First-principles data

Q: What does r2SCAN+rVV10//rev-vdW-DF2 give for H elimination from the amidinate complex Rh(Me-amd)(CO)2* to Rh(CH3NC(CH3)NCH2)(CO)2* + H* on the B-covered (23.5 per nm²) (111) face of rhodium (1.57 nm² cell, Me-amd: N,N'-dimethylacetamidinate) (remark: this method puts whole depositions too far uphill; the surface itself rearranges; an adsorbed state may be short-lived; the layer rearranges into a lower form than its reference; the layer has a lower arrangement that the search missed; the search may have missed a lower arrangement of the layer; the slab's lower magnetic state isn't used)?
A: The ΔE_r (each adsorbed species calculated separately) is -1.24 eV.

Task: estimate the DD-r2SCAN result for C substituting for Si adjacent to an O monovacancy in low quartz (silicon(IV) oxide) (net spin 0 μB at charge +2 and 1 μB at charge +1, in a metastable form at charge +2) (remark: one charge is never the lowest (negative U); such values missed their lab check).
Answer: relaxation energy in charge state +2, from the equilibrium geometry of charge state +1 2.45 eV and relaxation energy in charge state +1, from the equilibrium geometry of charge state +2 3.02 eV

Q: What does r2SCAN meta-GGA give for O_P substitutional defect at a 30° Shockley partial with In core in indium monophosphide (F-43m) (Burgers vector 1/6⟨112⟩, line along ⟨110⟩, glide plane (111), core structure: glide set, with its core atoms paired along the line, one defect per 16.7 Å of line) (remark: this method missed its lab check in Si; includes the potential of a charged line, which depends on the cell)?
A: The defect–dislocation binding energy for q = +1, positive for attraction is 0.77 eV.

Q: What does r2SCAN meta-GGA give for In_Al near the a-Al2O3/a-InGa3Zn2O8 interface (2.3 Å into the amorphous Al2O3 from interface 2, at a site bonded to 4 O, Fermi level at the VBM of amorphous InGa3Zn2O8, against tetragonal In and fcc Al) (remark: one site in one model; not checked against measurements)?
A: The formation energy, charge state +2 is 3.53 eV, the formation energy, charge state +1 is 3.87 eV and the formation energy, charge state 0 is 4.19 eV.

Q: What does LAK on r2SCAN geometries give for an O atom (bonded to 1 In and 2 Ga; 2.79 Å from the defect) at interstitial H (charge -1; as a hydroxyl; nearest metals Ga at 2.4 Å, In at 2.7 Å, In at 2.8 Å, Ga at 2.8 Å and In at 3.0 Å) in amorphous In-Ga oxide (In:Ga = 2:1) (remark: such values missed their lab check; a learned potential made the glass; it may ionize in a larger cell; metals trap two of the electrons, and in HSE06 such forms are almost never as stable as charge +1; the sign means little, as η is near 1)?
A: The ¹⁷O C_Q is 4.12 MHz.

Q: What does B3LYP-D4/C-PCM give for the second activated complex formed as H3PO4 splits the aluminum–nitrogen bond of Al(OH)2(H2O)-NH2 (a cluster mimicking AlN) in aqueous solution (3 further explicit waters, etchant at 1 mol/L, a path on which the metal first binds the new group; at this point: Al-N breaks and H transfer)?
A: The Al-N bond distance (bond to the leaving group) is 2.905 Å and the imaginary-mode frequency ν_i (magnitude) is 193 1/cm.

Q: What does rev-vdW-DF2//r2SCAN+rVV10 give for the etch step (*N)2(*NH)SiCl + HCl(g) → (*N)(*NH)SiCl2 + *NH (HCl breaking the Si-N back bond (to *N)) on β-Si3N4(0001) surface with 6.0 NH2 groups and 6.0 NH groups per nm² (1.50 nm² cell) (remark: r2SCAN+rVV10 missed its lab check on barriers; a higher saddle may lie on the way; the saddle covers only part of the step)?
A: The transition-state energy minus the sum of the isolated reactant energies is 1.89 eV and the reverse activation energy from an intermediate is 0.12 eV.

Q: What does rev-vdW-DF2//r2SCAN+rVV10 give for the ligand transfer F* + AlCl(CH3)2 → CH3* + AlFCl(CH3), which hands CH3 to a top Sc atom (originally bonded to 5 F; already with 1 CH3 in place of as many F) on ScF3(100) at its fivefold site (1.62 nm² cell) (remark: not checked against measurements; other bonds change too; the product has a lower form)?
A: The energy of the separated products relative to the separated reactants is 1.68 eV and the energy to desorb the gaseous product is 1.93 eV.

Q: What does r2SCAN meta-GGA give for Sn on Si's site next to interstitial C in diamond cubic Si (Fd-3m) (net spin 1 μB at charge +1 and 0 μB at charge 0) (remark: such values missed their lab check)?
A: The relaxation energy in charge state +1, from the equilibrium geometry of charge state 0 is 0.08 eV, the Huang-Rhys parameter for charge state +1, from the relaxed geometry of charge state 0 is 2.9, the accepting-mode phonon energy ħΩ for charge state +1, along the +1/0 configuration coordinate is 28 meV, the relaxation energy in charge state 0, from the equilibrium geometry of charge state +1 is 0.09 eV, the Huang-Rhys parameter for charge state 0, from the relaxed geometry of charge state +1 is 3.0 and the accepting-mode phonon energy ħΩ for charge state 0, along the +1/0 configuration coordinate is 29 meV.

Q: What does r2SCAN meta-GGA give for a periodically ordered alloy containing 1 Y_Cu per 16 Cu lattice sites in copper (Fm-3m) (neutral Cu15Y cell of symmetry Im-3m, in tension along [110], other stresses relaxed)?
A: The transverse strain along [001] at 1% tensile strain is -0.9 %, the transverse strain along [001] at 2.5% tensile strain is -2.3 %, the transverse strain along [001] at 3.8% tensile strain is -3.5 %, the transverse strain along [001] at 4.4% tensile strain is -4.1 %, the transverse strain along [001] at 5% tensile strain is -4.8 % and the transverse strain along [001] at 5.8% tensile strain is -5.7 %.

Task: estimate the r2SCAN+rVV10 result for the ligand transfer F* + Zn(C2H5)2 → C2H5* + ZnF(C2H5), which hands C2H5 to a top Al atom (originally bonded to 2 O and 2 F) on fluorinated α-Al2O3(0001), with 10.2 F per nm² (1.37 nm² cell) (remark: the starting site has a lower form).
Answer: zero-point correction to the activation barrier from the adsorbed state -0.02 eV, zero-point vibrational energy correction to the TS energy, with separated reactants as the zero of energy 0.03 eV, zero-point energy contribution to the adsorption energy prior to reaction 0.04 eV and ΔE_ZPE for the reaction, from isolated reactants to isolated products 0.01 eV

Task: estimate the r2SCAN+rVV10 result for a Si atom (in C2H6ClSi; bonded to 2 C and Cl, and to O of the surface) of reacted SiMe2Cl2 (split into C2H6ClSi (on O) and Cl (on Hf)) on OH-terminated amorphous HfO2 (6.7 OH nm⁻²) (coverage 0.84 per nm²) (remark: one small patch, and a learned potential made the glass; other products may be lower).
Answer: length of the Si–C bond 1.85 Å, length of the Si–Cl bond 2.12 Å, silicon–oxygen bond distance to the surface 1.63 Å and height h above the top non-H atom of the adsorbate-free slab 1.6 Å